Os2Si3 [Pbcn], -1.5% biaxial strain in the (001) plane
functional: GGA-PBEsol
calculated band gap: 0.5 eV
measured: unstrained Os2Si3 (Ru2Si3 type, orthorhombic, Pbcn): band gap 2.3 eV (300 K, direct)

V4Zn5 [I4/mmm]
functional: GGA-PBE
electronic density of states near the Fermi level (within about 0.2 eV): 0.695 states/eV per atom

cubic SnTiO3 [Pm-3m], on the lattice of PbTiO3
functional: r²SCAN
remark: doubtful
me*: 0.70 m0

MgZnO2 (magnesium zinc oxide) [Cm, no. 8], +1% [100] uniaxial strain
functional: GGA-PBE
maximum distance from Zn to its first-shell neighbors: 2.021 angstrom
mean transverse normal strain: -0.321 %

Au3Cu [Pm-3m], +1% uniaxial strain along [001]
functional: EAM (force field)
strain energy: 0.306 meV per atom
uniaxial stress σ (positive in tension): 0.634 GPa

α-Sr3P2O8 [R-3m, no. 166], -1% [11-20] uniaxial strain
functional: WC
hole effective mass (harmonic mean over directions): 1.853 m0
strain energy: 0.543 meV per atom
uniaxial stress σ (positive in tension): -1.428 GPa

intermetallic AuZr2 [I4/mmm, no. 139], lattice fixed to that of CuZr2
functional: GGA-PBEsol
calculated band gap: 0.0 eV

intermetallic Ru3Pt [Pmm2, no. 25]
functional: r²SCAN
unit cell dimension a: 2.734 angstrom
lattice constant b: 4.328 angstrom
c-axis length: 4.726 angstrom
density: 14.80 g/cm^3
mean distance to the closest neighbouring atom: 2.666 angstrom

intermetallic RuCoAl2 [P4/mmm, no. 123], sheared by +4.5% between the [110] and [001] axes
functional: MACE-MPA-0 (machine-learned potential)
remark: without LO-TO splitting
highest optical phonon frequency at Γ: 364 cm^-1

CuAu-ordered AlInAs2 [P-4m2]
functional: GGA-PBEsol
unit cell dimension a: 4.158 angstrom
c-axis length: 5.874 angstrom
density: 4.769 g/cm^3
mean distance to the closest neighbouring atom: 2.512 angstrom
min. In–1NN distance: 2.617 angstrom
maximum distance from In to its first-shell neighbors: 2.617 angstrom

AlVGe2 (aluminum vanadium germanide) [R3m, no. 160]
functional: revPBE
electronic density of states near the Fermi level (within about 0.2 eV): 0.718 states/eV per atom
⟨vF⟩: 4.414 10⁵ m/s

intermetallic MnCuAlSn [P4mm, no. 99], biaxial ε∥ = +2.4%, (001) plane
functional: GGA-PBEsol
total magnetic moment per atom: 0.0 μB per atom

InGa2N3 (indium gallium nitride) [P3m1, no. 156], uniaxial ε_[1-100] = +2.4%, ε⊥ = 0
functional: GGA-PBEsol
mean distance to the closest neighbouring atom: 1.978 angstrom
min. N–1NN distance: 1.926 angstrom
maximum distance from N to its first-shell neighbors: 2.177 angstrom

tin selenide (SnSe), sheet, ε_biax = -2% in plane
functional: GGA-PBE
remark: doubtful: the k-points may have missed a band edge, or a crossing of bands
calculated band gap: 0.7 eV

CsYHgSe3 (cesium yttrium mercury selenide) [Cmcm, no. 63], biaxial ε∥ = +1%, (001) plane
functional: DFT-LDA
hole effective mass (harmonic mean over directions): 0.373 m0
strain energy: 1.229 meV per atom
mean in-plane stress σ∥ (positive = tensile): 0.659 GPa

magnesium metasilicate (MgSiO3) [R3c, no. 161], -3% [0001] uniaxial strain
functional: r²SCAN
calculated min. direct gap: 6.056 eV
measured: unstrained MgSiO3 (enstatite, Pbca): band gap 8.8 eV (300 K, normal-incidence specular reflectance)

In3P2As [Imm2]
functional: GGA-PBEsol
lowest ω_opt(Γ) (< 0 if imaginary): 55.30 cm^-1

Zr4Ti2NbN7 (zirconium titanium niobium nitride) [R-3m, no. 166], biaxial ε∥ = +0.5%, (0001) plane
functional: GGA-PBE
electronic density of states near the Fermi level (within about 0.4 eV): 0.402 states/eV per atom
strain energy: 0.717 meV per atom
mean in-plane stress σ∥ (positive = tensile): 2.046 GPa

Sc4YN5 (scandium yttrium nitride) [I4/mmm, no. 139]
functional: GGA-PBE
formation energy from the elements: -1.9 eV atom⁻¹

intermetallic RhCuAl4 [Cmmm, no. 65], at 10 gigapascals
functional: SevenNet-0 (machine-learned potential)
mean atomic volume: 15 Å³/atom

W4MoC5 [Cm], -3% uniaxial strain along [010]
functional: r²SCAN
unit cell dimension a: 7.642 angstrom
lattice constant b: 2.829 angstrom
c-axis length: 9.944 angstrom
density: 14.42 g/cm^3
mean distance to the closest neighbouring atom: 2.183 angstrom
min. W–1NN distance: 2.182 angstrom

titanium aluminide (TiAl) [P-6m2, no. 187], biaxial ε∥ = -2%, (0001) plane
functional: GGA-PBE
electronic density of states near the Fermi level (within about 0.2 eV): 1.139 states/eV per atom
⟨vF⟩: 3.089 10⁵ m/s
strain energy: 8.088 meV per atom
mean in-plane stress σ∥ (positive = tensile): -4.335 GPa

3R-niobium disulfide
functional: PBE+D3(BJ)
formation energy from the elements: -1.2 eV atom⁻¹
measured: NbS2 (phase not stated): formation enthalpy -356 kJ/mol (298.15 K)

WGeSi [Cmcm, no. 63], biaxial ε∥ = +2%, (010) plane
functional: LAK
strain energy: 16.33 meV per atom
mean in-plane stress σ∥ (positive = tensile): 8.833 GPa

PtNi2TeO6 [R3, no. 146], uniaxial ε_[11-20] = -2.4%, ε⊥ = 0
functional: MACE-MPA-0 (machine-learned potential)
strain energy: 5.144 meV per atom
uniaxial stress σ (positive in tension): -5.923 GPa

Ge9Si7 [P3m1, no. 156], biaxial ε∥ = +1.5%, (10-10) plane
functional: HSE03
calculated band gap: 0.4 eV

NaCr2O4 (sodium chromium oxide) [I4_1/amd, no. 141], lattice fixed to that of NaMo2O4
functional: MS2
total magnetic moment per atom: 0.0 μB per atom

HgZnS2 (mercury zinc sulfide) [Cm, no. 8]
functional: Stillinger-Weber (force field)
lowest ω_opt(Γ) (< 0 if imaginary): 50.02 cm^-1

intermetallic Mg4Ag3Au [Im-3m, no. 229], biaxial ε∥ = -0.75%, (001) plane
functional: GGA-PBEsol
remark: doubtful
electronic density of states near the Fermi level (within about 0.2 eV): 0.293 states/eV per atom

intermetallic MoMnCdAl9 [P-6m2, no. 187]
functional: PBE+rVV10L
total magnetic moment per atom: 0.1 μB per atom

LuGa3O6 (lutetium gallium oxide) [R3, no. 146]
functional: GGA-PBEsol
remark: doubtful
hole effective mass (harmonic mean over directions): 2.634 m0

SiSn [Ama2, no. 40]
functional: GFN1-xTB (tight binding)
mean atomic volume: 27 Å³/atom